## methylated amorphous SiO2 with 2.8 Si-CH3/nm² and 1.4 OH/nm² (model of SiOCH), reaction O-H* + Mo(MeCp)(CO)2(NO) → O-Mo(CO)2(NO)* + MeCpH (Mo(MeCp)(CO)2(NO) = dicarbonyl(methylcyclopentadienyl)(nitrosyl)molybdenum), surface cell area 1.45 nm²
rev-vdW-DF2//r2SCAN+rVV10 results
remark: r2SCAN+rVV10 missed its lab check on barriers; one patch of a glass that a learned potential made; the slab may have a lower form
activation barrier relative to the adsorbed state: 1.33 eV
transition-state energy relative to the separated reactants: 0.61 eV

## otherwise H-covered Si(001)-2×1, strained by −3.0% in its plane, reaction Cl* + H* → HCl(g) (recombinative desorption) at the two atoms of one dimer (Si-Cl and Si-H), 2.22 nm² cell
r2SCAN+rVV10 results
remark: this method missed its lab check on barriers; the saddle may be that of another motion
ΔE‡: 2.78 eV
reverse barrier from the adsorbed products: 0.02 eV
energetic span of the reaction path, desorption included (largest rise from any state to a later one): 3.05 eV